formula, space group, case, theory, remark, result
Al2Sr5As6, "Pbam, #55", -, r²SCAN+rVV10, -, Sr RMS displacement per axis at 298 K 0.098 Å; Al RMS displacement per axis at 298 K 0.095 Å; As RMS displacement per axis at 298 K 0.091 Å
chromium(III) arsenate, "Pnma, #62", T/K = 600, r²SCAN+U, -, wavenumber below which modes carry 50% of the heat in a polycrystal with 100 nm grains 98 cm-1; wavenumber below which modes carry 90% of the heat in a polycrystal with 100 nm grains 238 cm-1
AuLaSrTe2Se, "Cmcm, #63", -, r²SCAN and r²SCAN+rVV10, -, low-frequency dielectric constant 19.5
Te2SeO7, "Pmn21, #31", -, r²SCAN+rVV10, -, cV(298 K) 0.419 J g⁻¹ K⁻¹
WCdSr2O6, "P21/c, #14", holes, HSE06+SOC, -, thermopower at 600 K for a doping level of 1e+18 cm⁻³ 796 μV K⁻¹; thermopower at 600 K for a doping level of 1e+19 cm⁻³ 598 μV K⁻¹; thermopower at 600 K for a doping level of 1e+20 cm⁻³ 402 μV K⁻¹; thermopower at 600 K for a doping level of 1e+21 cm⁻³ 214 μV K⁻¹
gallium phosphite, "P63/m, #176", -, DFT-r2SCAN, -, u_rms of O along c at 298 K 0.097 Å; rms thermal displacement of O atoms normal to the c axis at 298 K 0.118 Å
SnTiMg2O6, "R3, #146", T/K = 300, DFT-r2SCAN, -, third-order force as a percentage of the second-order force for classical thermal displacements 14; percentage of the inverse lifetime of heat-carrying phonons due to four-phonon collisions 3; percentage of lattice thermal conductivity from wave-like tunnelling 4
3R-molybdenum diselenide, "R3m, #160", -, DFT-r2SCAN, -, temperature derivative of the valence band maximum energy at 300 K without thermal expansion 0.02 meV/K; ZPR_v at fixed lattice constants 5 meV; electron–phonon renormalisation of the valence band maximum at 300 K with fixed lattice parameters 9 meV
Al4ThC4, "I4/m, #87", -, DFT-r2SCAN, has imaginary modes, optical permittivity ε_opt 11.6; refractive index 3.41; Δn 0.189; sub-gap reflectivity R 0.299; optical polarizability 21.0 Å³ per formula unit; maximum polar LO phonon wavenumber 783 cm-1
Sr3TeSe2, "P-3m1, #164", T/K = 600, r²SCAN+rVV10, -, 50% thermal conductivity accumulation frequency 64 cm-1; 90% thermal conductivity accumulation frequency 114 cm-1
Ge3SiO8, P3221, -, DFT-r2SCAN, -, mean coefficient of linear thermal expansion at 1000 K 9.9 ×10⁻⁶ K⁻¹; mean coefficient of linear thermal expansion at 1300 K 10.0 ×10⁻⁶ K⁻¹
B2 GaRh, -, holes, HSE06+SOC, -, thermopower at 600 K for a doping level of 1e+18 cm⁻³ -6 μV K⁻¹; thermopower at 600 K for a doping level of 1e+19 cm⁻³ -6 μV K⁻¹; thermopower at 600 K for a doping level of 1e+20 cm⁻³ -6 μV K⁻¹; thermopower at 600 K for a doping level of 1e+21 cm⁻³ -6 μV K⁻¹
BiMg2SrSb, "P3m1, #156", -, HSE06+SOC, -, thermoelectric power of the undoped crystal at 600 K with density-of-states scattering 489 μV K⁻¹; thermoelectric power of the undoped crystal at 900 K with density-of-states scattering 288 μV K⁻¹
Hf3CeO8, "P-1, #2", -, DFT-r2SCAN, -, √⟨u_a²⟩ of Ce at 298 K 0.062 Å; rms displacement u_rms of Ce along [010] at T = 298 K 0.063 Å; u_rms of Ce along c at 298 K 0.060 Å; √⟨u_a²⟩ of Hf at 298 K 0.060 Å; rms displacement u_rms of Hf along [010] at T = 298 K 0.061 Å; u_rms of Hf along c at 298 K 0.059 Å
Al2Ag2TeSe3, "C2, #5", conduction-band electrons, HSE06+SOC, -, thermopower at 600 K for a doping level of 1e+18 cm⁻³ -355 μV K⁻¹; thermopower at 600 K for a doping level of 1e+19 cm⁻³ -171 μV K⁻¹; thermopower at 600 K for a doping level of 1e+20 cm⁻³ -53 μV K⁻¹
V2InO6, "C2, #5", -, r²SCAN+U, has imaginary modes; without LO-TO splitting, highest-frequency Γ mode without LO–TO splitting 742 cm-1
NbK2Br4Cl2, "C2/m, #12", -, r²SCAN+rVV10, -, ΔE_hull 0.0 meV per atom; cohesive energy 3.57 eV per atom; density ρ 3.53 g/cc
GaCuSeS, "I212121, #24", -, DFT-r2SCAN, -, largest longitudinal piezoelectric stress constant 0.02 C/m²; maximum longitudinal piezoelectric strain constant 0.2 pC/N; maximum shear piezoelectric coefficient d 0.6 pC/N; magnitude of the hydrostatic piezoelectric coefficient dh 0.0 pC/N; maximum g33 over all directions 2.3 mV m/N; maximum thickness-mode electromechanical coupling coefficient k_t² 0.0 %
BiSO4F, "C2/m, #12", -, DFT-r2SCAN, -, vibrational contribution to the free energy at 50 K 78 meV per atom; vibrational contribution to the free energy at 100 K 75 meV per atom; vibrational contribution to the free energy at 200 K 61 meV per atom; vibrational contribution to the free energy at 298 K 41 meV per atom; vibrational contribution to the free energy at 600 K -56 meV per atom; vibrational contribution to the free energy at 1000 K -237 meV per atom
SbP5, "Cm, #8", T/K = 600, r²SCAN+rVV10, -, "median heat-carrier speed in the most thermally conductive direction 2.7 km s⁻¹; median τph (heat carriers, highest-κ direction) 3.1 ps"
α′-gallium sesquisulfide, "Cc, #9", -, DFT-r2SCAN, signs depend on the cell's orientation, linear EO (Pockels) coefficient r33 -5.03 pm/V; linear EO (Pockels) coefficient r23 3.03 pm/V; linear EO (Pockels) coefficient r21 -2.77 pm/V; linear EO (Pockels) coefficient r62 -2.73 pm/V; linear EO (Pockels) coefficient r11 2.55 pm/V; linear EO (Pockels) coefficient r42 2.20 pm/V
cesium uranyl tetrachloride, "C2/m, #12", -, r²SCAN+rVV10, -, Cs RMS displacement per axis at 298 K 0.167 Å; U RMS displacement per axis at 298 K 0.136 Å; O RMS displacement per axis at 298 K 0.184 Å; Cl RMS displacement per axis at 298 K 0.173 Å
Ag2SnSiS4, Pmn21, -, r²SCAN+SOC, -, "intrinsic charge-carrier density (ni, 900 K) 1.3e+15 cm⁻³"
W2LuLiO8, "P2/c, #13", -, DFT-r2SCAN, -, cV(298 K) 0.326 J g⁻¹ K⁻¹
monocalcium aluminate, "P21/m, #11", -, DFT-r2SCAN, -, dE_g/dT at 300 K -0.56 meV/K; ΔEg(ZPR) -677 meV; band-gap renormalisation ΔEg at T = 300 K -754 meV; Eg(300 K) − Eg(0 K) -77 meV; average electronic dielectric constant 3.10
ErAG garnet, -, -, DFT-r2SCAN, -, vibrational contribution to the free energy at 50 K 80 meV per atom; vibrational contribution to the free energy at 100 K 79 meV per atom; vibrational contribution to the free energy at 200 K 73 meV per atom; vibrational contribution to the free energy at 298 K 61 meV per atom; vibrational contribution to the free energy at 600 K -11 meV per atom; vibrational contribution to the free energy at 1000 K -159 meV per atom
InZnAgF6, "P-31c, #163", -, DFT-r2SCAN, -, low-frequency dielectric constant 6.5
β-cobalt sulphate, -, T/K = 600, r²SCAN+U, -, 50% thermal conductivity accumulation frequency 71 cm-1; 90% thermal conductivity accumulation frequency 277 cm-1
AlLaBa2Te5, "Cmc21, #36", T/K = 300, r²SCAN+rVV10, -, wavenumber below which modes carry 50% of the heat in a polycrystal with 100 nm grains 38 cm-1; wavenumber below which modes carry 90% of the heat in a polycrystal with 100 nm grains 102 cm-1
UFeSr2O6, "P21/c, #14", -, r²SCAN+U, -, average self-force constant of Sr 104 N/m; average self-force constant of Fe 140 N/m; average self-force constant of U 681 N/m; average self-force constant of O 145 N/m
ZnTeO4, "Pnc2, #30", -, DFT-r2SCAN, -, maximum polar LO phonon wavenumber 794 cm-1
InAg5F8, "C2/m, #12", holes, r²SCAN+SOC, "The undoped crystal's own electrons and holes change the coefficient by 10 μV/K or more up to 10¹⁸ per cm³ at 600 K and up to 10²⁰ at 900 K, and the second set's often at heavier doping and lower temperature too. Those values, of which some even have their sign reversed, hang on the gap, and on giving electrons and holes the same relaxation time. r2SCAN usually makes a gap too narrow. HSE06 gives these bands a gap of 2.23 eV; The holes are so heavy that they may hop rather than move in bands, which the calculation assumes", maximum PF/τ at 300 K 6.1 ×10¹⁰ W/(m K² s); maximum PF/τ at 600 K 6.7 ×10¹⁰ W/(m K² s); maximum PF/τ at 900 K 6.8 ×10¹⁰ W/(m K² s)